Simulation summary

When the aqueous cleavage of the Si-H bond of Si-H at a corner of a ten-atom cage cut from silicon and capped with H, as on a (111) face (a cluster model of silicon) by F⁻ with NH4⁺ (explicit solvation by 3 extra waters, 1 molar etchant in preassociated form, associative channel) is calculated with ωB97M-V/SMD//B3LYP-D4 (remark: this method missed its lab check; the change with temperature is unreliable), the Gibbs energy barrier at 80 °C (largest rise from the reactants or any minimum reached first) is 143.7 kJ/mol and the log10 of the Eyring rate per bond in s⁻¹ (80 °C, 1 mol/L of preassociated etchant) is -8.4.
When an F atom (in a molecule with no bond to the surface; bonded to I; F-I 1.89 Å; one of 4 alike) of intact adsorbed IF5 on α-cristobalite SiO2(101) surface with 4.9 single silanol groups per nm² (surface coverage 0.61 nm⁻²) is calculated with r2SCAN ΔSCF on r2SCAN+rVV10 geometries (remark: not checked against measurements), the core-level F 1s binding-energy shift (relative to F bonded to I in gaseous IF5, F-I 1.89 Å) is -1.20 eV, the initial-state part of the F 1s shift (relative to F bonded to I in gaseous IF5, F-I 1.89 Å) is -0.35 eV and the final-state (screening) part of the F 1s shift (relative to F bonded to I in gaseous IF5, F-I 1.89 Å) is -0.85 eV.
When the gas-phase complex formed between AlH(CH3)2 and CH3C(O)OH before protolysis releases H2 and leaves Al(CH3C(O)O)(CH3)2 (singlet state) is calculated with PBE0-D3(BJ)//ωB97X-D3(BJ) (remark: not checked against measurements), the enthalpy at 298 K relative to the separated reactants is -118.8 kJ/mol.
We ran r2SCAN+rVV10 on an isolated slab with 8 metal-atom layers built from bulk ferroelectric Pca21 HfO2 in the (101) orientation (c-axis polarization, 3 H2O added to each side of the slab, in-plane cell area 36 Å²) (remark: not checked against measurements; it may have no barrier to the lower form; sensitive to the arrangement of H; only metastable; the k-mesh can miss a band edge) and found that its electron affinity (from the bulk band edge, polarization's positive face) is -0.04 eV.
We ran PBE0-D3(BJ)//ωB97X-D3(BJ) on the gas-phase dissociative electron attachment e⁻ + Ti(NMe2)3(OSiH3) → Ti(NMe2)3⁻ + SiH3O (remark: not checked against measurements; a ground state's spin is unsure) and found that its thermochemical threshold energy at 0 K is 5.14 eV.
When the reaction Ir(CH2CHCH2)(CO)3(g) + 9 H2O(g) → Ir(s) + 6 CO2(g) + 23/2 H2(g) is calculated with CCSD(T) with measured sublimation enthalpies, the reaction enthalpy at 298 K is 2.47 eV.
When a substitutional Ag impurity at the Al site in cubic AlAs4In3 (P-43m) (atomically ordered alloy, each species in equilibrium with its pure elemental phase) is calculated with HSE06 (remark: not checked against measurements), the formation energy with Fermi level in mid gap is 2.98 eV, the most stable charge with Fermi level in mid gap is -2 e, the formation energy with Fermi level at valence band top (charge -1) is 3.52 eV and the formation energy with Fermi level at valence band top (charge -2) is 4.02 eV.
When P21/c HfO2 with 6.25% of the cations replaced by Er, charge-balanced by O vacancies at 1.56% site concentration (on a (001) polar-phase template at +2% epitaxial strain, in its own energetically favored orientation, one Hf30Er2O63 quasirandom configuration) is calculated with HSE06 on r2SCAN+rVV10 geometries (remark: not checked against measurements; 4f levels left out), the highest filled level relative to the polar Pca21 film's (aligned at the anions) is 0.12 eV and the lowest empty level relative to the polar Pca21 film's (aligned at the anions) is 0.49 eV.
When a C atom (in C5H7O2; bonded to H and 2 C) of reacted acetylacetone (enol) (split into C5H7O2 (on Si) and H (on Si)) on bare Si(111) reconstructed 2×2 with adatoms and rest atoms (surface coverage 0.65 nm⁻²) is calculated with PBEsol ΔSCF on r2SCAN+rVV10 geometries (remark: the real surface's full reconstruction is left out; other products may be lower; less sure, as electrons probably drifted into a level that the hole pulls down), the core-level C 1s binding energy (from the vacuum level of the adsorbate-free surface, calibrated to one measured line) is 289.65 eV.
When S in place of one Ti atom 2.2 Å below the TiN(100) surface (S relaxes off the site) is calculated with BEEF-vdW on rescaled rev-vdW-DF2 geometries (remark: the same calculation in rev-vdW-DF2 missed its lab check on pure metals; run without spin, though it may be magnetic; metastable, as the impurity lies over 1 eV lower away from the site), the substitution energy (S taken from gaseous H2S minus H2, Ti returned to solid Ti) is 7.52 eV and the segregation energy (from the like site 4.2 Å deep, negative if this site is favored) is 0.11 eV.
We ran PBEsol on diffusion of the Co self-interstitial along the coincidence interface of Si-terminated CoSi2(111) with bcc Ta(110) (5:8 coincidence cell, rotation angle 24.7°, Ta strained by 0.5% and -1.5%) (remark: the same calculation in r2SCAN missed its lab check; an idealized interface) and found that its migration barrier (along [-101]) is 2.40 eV, its migration barrier (along [1-21]) is 2.40 eV, its migration barrier in the easiest direction minus the bulk's is -0.18 eV and its migration barrier in the easiest direction minus the bulk's, plus the segregation energy is -0.04 eV.
We ran PW6B95-D3(BJ)//ωB97X-D3(BJ) on the gas-phase conversion of V(N(CH3)2)4 to V(N(CH3)2)3(SiH3) by SiH4 with elimination of HN(CH3)2 (remark: not checked against measurements) and found that its reaction enthalpy at 298 K is 77.0 kJ/mol.
We ran r2SCAN ΔSCF on a Ga atom (neighbours O at 1.85, 1.85 and 1.95 Å; H at 1.59 Å; nearest metal Ga at 3.09 Å; 1.59 Å from the defect) at an O vacancy holding two H (charge 0; as two H on metals; the missing O was bonded to 3 Ga; nearest metals Ga at 1.9 Å, Ga at 2.2 Å, Ga at 2.6 Å, Ga at 2.7 Å and Ga at 2.9 Å) in Ga2O3 in the amorphous state (remark: not checked against measurements; a learned potential made the glass) and found that its core-level Ga 2p binding-energy shift (relative to its element's mean in the defect-free film) is -0.26 eV.
We ran ωB97M-V/SMD//B3LYP-D4 on the Si-C bond-breaking step in the aqueous etch of Si(OH)F2-CH3 (low-k organosilicate glass cluster model) by two HF (explicit solvation by 3 extra waters, 1 molar etchant in preassociated form, associative channel) (remark: this method missed its lab check; B3LYP-D4 and ωB97M-V disagree, so the saddle may be misplaced) and found that its gas-phase electronic part of the Gibbs energy barrier at 25 °C is 108.4 kJ/mol, its continuum solvation part of the Gibbs energy barrier at 25 °C is -39.9 kJ/mol, its zero-point part of the Gibbs energy barrier at 25 °C is 9.9 kJ/mol, its thermal enthalpy part of the Gibbs energy barrier at 25 °C is -2.5 kJ/mol and its entropic (-TΔS) part of the Gibbs energy barrier at 25 °C is 61.0 kJ/mol.
We ran HSE06 on a substitutional Bi impurity at the Ga site in luzonite AlAs4Ga3 (P-43m) (alloy with ordered site occupancies) and found that its distance from the Bi atom to its nearest neighbour, As (charge +2) is 2.66 Å, its displacement of the Bi atom from the lattice site (charge +2) is 0.00 Å, its distance from the Bi atom to its nearest neighbour, As (charge +1) is 2.73 Å and its displacement of the Bi atom from the lattice site (charge +1) is 0.01 Å.
We ran LDA on Sr/Sn co-doped rocksalt AlN with 8.33% Sr and 8.33% Sn on the cation sites (stress-free, Al40Sr4Sn4N48 SQS supercell, one configuration) (remark: the same calculation in r2SCAN+rVV10 missed its lab check) and found that its energy relative to the wurtzite phase is 337.2 meV per formula unit.
When isolated Pt(ads) at step B (triangular microfacet) of Zr(0001) is calculated with transition-state theory on RPBE with PBEsol's prefactor (remark: the same calculation in r2SCAN+rVV10 missed its lab check on barriers; the program warned about an electronic state; the slab's magnetism may be an artefact), the rate per path of hopping along the step's foot (25 °C) is 8.7e+09 s⁻¹ and the rate per path of hopping along the step's foot (100 °C) is 2.4e+10 s⁻¹.
We ran r2SCAN+rVV10 on initially bare tetragonal SrTiO3(001), SrO-ended, after replacing 5.0 O per nm² by S (surface unit cell of 1.21 nm²) (remark: from a provisional projection) and found that its mean ICOHP of the intact back bonds to O before the modification (surface Ti bonded to 1 S of the added atoms) is -4.44 eV and its mean ICOHP of the intact back bonds to O after the modification (surface Ti bonded to 1 S of the added atoms) is -4.69 eV.
We ran DD-PBE0 + transition-state theory with r2SCAN prefactors on V_O in amorphous In-Ga-O (In:Ga = 1:1 at. ratio) (site average) (remark: a learned potential made the glass; not checked against measurements; in r2SCAN it would probably ionise first at most sites; a larger cell would probably lower r2SCAN's barrier at most sites) and found that its log10 of the lowest-barrier hop's rate per second (charge 0, the vacancy moves, at 400 °C) is 0.3.
We ran r2SCAN on an extra Ar atom in amorphous Ru50Ta50 (in one cell, at the highest saddle of the easiest endless path, with nearby atoms Ru 2.32, Ta 2.34, Ru 2.39, Ta 2.70 Å away) (remark: a learned potential made the glass) and found that its imaginary vibrational frequency of Ar in the fixed host (lowest of three modes) is 60 cm⁻¹, its vibrational frequency of Ar in the fixed host (middle of three modes) is 228 cm⁻¹ and its vibrational frequency of Ar in the fixed host (highest of three modes) is 370 cm⁻¹.
When Si diffusion along the Σ7(321)[-111] STGB in fcc Rh is calculated with r2SCAN (remark: this method missed its lab check), the migration barrier of the pair of substitutional Si and a vacancy on Rh sites (along [-111]) is 1.32 eV, the migration barrier of the pair of substitutional Si and a vacancy on Rh sites (along [1-45]) is 1.46 eV and the migration barrier of the Si interstitial or interstitialcy (along [1-45]) is 2.41 eV.
When the aqueous conversion of [Ge(C4H5O5)(OH)3] (tetrahedral, singlet, ligand bound by 1 alcohol O, protonated at carboxyl O ×2) to [Ge(C4H4O5)(OH)2(H2O)2] (octahedral, singlet, ligand bound by 1 alcohol O and 1 carboxyl O, protonated at carboxyl O) (balanced by liquid water; ligand, in any protonation state: L-malate) is calculated with ωB97M-V/SMD//B3LYP-D4 with no outer waters (remark: not checked against measurements), the standard Gibbs energy change at 25 °C is 19.4 kJ/mol.
When a complex of a substitutional As impurity at the N site and a Ga vacancy defect in GaN (charge -3, atom: As with 3 Ga at 2.32 to 2.33 Å and 3 N at 2.88 to 2.92 Å, part of the defect) is calculated with HSE06 ΔSCF on r2SCAN geometries (remark: such values missed their lab check), the core-level As 3d binding-energy shift (relative to As on Ga's site at charge +2) is -6.84 eV.
When Mg/Ti co-doped rocksalt Al0.67Sc0.33N with 4.17% Mg and 4.17% Ti on the cation sites (stress-free, Al28Sc16Ti2Mg2N48 SQS supercell, one configuration) is calculated with r2SCAN+rVV10, the effective coordination number of Ti is 5.8, the mean bond length of Ti is 2.073 Å, the effective coordination number of N is 5.8 and the mean bond length of N is 2.103 Å.
When a 6-layer stack of BN in Ab Ca Ab Bc Ab Bc stacking (sites labeled bottom to top, uppercase for anions and lowercase for cations) is calculated with LDA (remark: not checked against measurements), the valence band maximum relative to the vacuum above is -5.886 eV and the conduction band minimum relative to the vacuum above is -1.833 eV.
When V_Si near the interface of SiO2 on a strain-relaxed Si0.5Ge0.5(001) substrate (1.8 Å into the Si0.5Ge0.5 from interface 2, at a site bonded to 1 Ge + 1 O + 2 Si, Fermi level at the VBM of Si0.5Ge0.5, against Si) is calculated with HISS (remark: one site in one model; the defect moves or rebonds away from this site; not checked against measurements), the formation energy (charge +2) is 3.10 eV.
We ran PBEsol ΔSCF on r2SCAN+rVV10 geometries on a C atom (bonded to 2 H, O and C) of intact adsorbed EtOH on bare (11-20) face of 4H-SiC (surface coverage 0.93 nm⁻²) (remark: at best metastable, as a reacted form is lower; less sure, as electrons probably drifted into a level that the hole pulls down) and found that its core-level C 1s binding energy (from the vacuum level of the adsorbate-free surface, calibrated to one measured line) is 292.17 eV and its core-level C 1s binding-energy shift (relative to the substrate's own line) is 4.07 eV.
When the band of the antisymmetric Co-O stretch of O bonded to three Co and Mo (one mode per cell) at the reacting site after the step MoOCl4 → MoOCl3* + Cl* on bare (0001)-oriented Co (0.8 nm² supercell) is calculated with PBEsol (remark: such values missed their lab check in r2SCAN+rVV10; the product may have lower forms), the harmonic wavenumber is 344 cm-1.
We ran LAK on r2SCAN geometries on a Ga atom (bonded to 4 O at 1.83 to 1.89 Å) (the higher in coupling of 2 such) in amorphous Ga-Zn oxide (Ga:Zn = 2:1) (defect-free, quenched sample 3) (remark: such values missed their lab check; a learned potential made the glass) and found that its quadrupole coupling C_Q of ⁷¹Ga is -10.3 MHz.
We ran r2SCAN+rVV10 on rescaled r2SCAN geometries on He trapped at a vacancy of Ni in NiAl (Pm-3m) (remark: not checked against measurements) and found that its log10 of the vacancies per host atom needed to trap half of the He (100 °C) is -41.2, its log10 of the vacancies per host atom needed to trap half of the He (400 °C) is -22.5 and its log10 of the vacancies per host atom needed to trap half of the He (800 °C) is -13.8.
We ran r2SCAN on BAs (F-43m) at a substitutional Ge doping level of 5.7×10²⁰ cm⁻³ (B-site dopant fraction x = 1.56%) (non-SOC calculation, ordered array of neutral impurities, host at its undoped r2SCAN lattice constants) (remark: not checked against measurements) and found that its Fermi level above the conduction band edge (undoped host with as many electrons in jellium) is 0.199 eV.
When the first transition state in the aqueous cleavage of the Hf-N bond of Hf(NH2)3-NHHf(NH2)3 (a cluster model of a nitrogen-rich nitride of Hf) by H2O2 (keeping its O-O bond) (3 further explicit waters, etchant at 1 mol/L, a path on which the metal first binds the new group; at this point: Hf-O forms) is calculated with B3LYP-D4/C-PCM, the magnitude of the imaginary frequency is 88 cm-1.